Calculations on Bi4La5Se (space group Immm, #71) with r²SCAN+rVV10 yield a modulus of elasticity in shear of 32 GPa and an elastic modulus of 81 GPa.
With DFT-LDA, we obtain for Zn2PtTi (space group Fm-3m, #225) a density of 11.36 g/cm³, a formation energy ΔE_cp relative to the most competing phases of 53 meV atom⁻¹ and a total DOS at the Fermi energy of 0.61 per eV per atom.
Calculations on Zr2V3Si4 (space group P21/c) with r²SCAN yield a bulk modulus K of 176 GPa.
With r²SCAN+rVV10, we obtain for RhLaO3 (space group Pnma, #62) a net magnetization of 0.00 Bohr magnetons per atom.